With r2SCAN meta-GGA, we obtain for a (110)-oriented MnTlCs₂Cl₆ surface [Fm-3m] (11.2 Å thick film) a mean distance to the closest neighbouring atom of 2.692 Å, a slab thickness between the outermost nuclei of 10.55 Å and a shortest nearest-neighbor distance of 2.265 Å.

With DFT (PBEsol), we obtain for the (11-20) surface of InAlBP3 [P3m1] (3.7 Å film) an electron affinity of 4.15 eV.

With DFT (PBEsol), we obtain for Zn₂CuRu [Fm-3m] an electronic density of states near the Fermi level (within about 0.2 eV) of 0.304 states/eV per atom, an average band velocity magnitude at EF of 6.109 10⁵ m/s, an isotropic shear modulus μ (Hill approximation) of 56.25 GPa, a modulus of elasticity (Hill average) of 152.4 GPa, a second-order elastic constant C11 of 204.2 GPa and a second-order elastic constant C12 of 160.6 GPa.

With r2SCAN meta-GGA, we obtain for Co₇Ru₅ [P-6m2] a lattice parameter a of 2.619 Å and a c-axis length of 24.42 Å.

With r2SCAN meta-GGA, we obtain for Nb-site Cr (CrNb) in monoclinic NbCeO₄ (substitution level 1/4) an electronic density of states near the Fermi level (within about 0.4 eV) of 0.298 states/eV per atom, a spin polarization near EF of 97.84 %, a total spin moment ms of the cell of 5 Bohr magnetons and a maximum spin magnetic moment on a single atom of 2.725 Bohr magnetons.

Calculations on Cu-site Pd (PdCu) in 3R-InCuO₂ (substitution level 1/7) with sX-LDA yield a calculated max. energy gap near EF of 1.267 eV, a calculated energy gap between occupied and unoccupied states of 1.267 eV, a total spin moment ms of the cell of 1 Bohr magnetons and a maximum spin magnetic moment on a single atom of 0.807 Bohr magnetons.

Calculations on a sheet of AsS2 [C2] (2 layers) with HSE06+D3 yield a cleavage energy of 0.20 J/m2.

With r2SCAN meta-GGA, we obtain for a (110)-oriented Cu₇Ag₃ surface [P4/mmm] (8.0 Å thick film) an electron work function of 4.59 eV.

With HSE06 hybrid DFT, we obtain for the (11-20) surface of LaAg2Zn [R-3m] (6.9 Å film) (remark: doubtful: it includes the strain energy of another functional's geometry) a surface energy per unit area of 0.89 J/m2.

Calculations on a (110)-oriented MoW₅ surface [C2/m] (12.0 Å thick film) with vdW-DF2 yield an electronic density of states near the Fermi level (within about 0.2 eV) of 0.754 states/eV per atom.

Calculations on a neutral Sn vacancy (VSn) (4-fold site) in Sn₃GaCu₄Sr₂ [P-4m2] (30-atom supercell) with r2SCAN meta-GGA yield an electronic density of states near the Fermi level (within about 0.4 eV) of 0.430 states/eV per atom.

Calculations on NbZrCN [P3m1] with HISS yield an electronic density of states near the Fermi level (within about 0.4 eV) of 0.174 states/eV per atom.

With r2SCAN+rVV10, we obtain for the (110) surface of MgScIrNi [F-43m] (11.0 Å film) a calculated Eg of 0.00 eV.

With TASK, we obtain for Ag substituting for Sr in SrSnO3 [R-3c] (25% Ag) (remark: doubtful: the cells may differ in a second way, such as a distortion that only some of them made, so their differences needn't come from the stated change) a maximum spin magnetic moment on a single atom of 0.365 Bohr magnetons.

With MACE-MPA-0 (machine-learned potential), we obtain for Ir₂Mg₂Si [P4/mbm] a second-order elastic constant C44 of 37.70 GPa and a Voigt-Reuss-Hill Poisson ratio ν_VRH of 0.386.

Calculations on the (10-11) surface of Fe3GaAl [R-3m] (4.2 Å film) with DFT (PBEsol) yield a net magnetization of 1.24 μB/atom.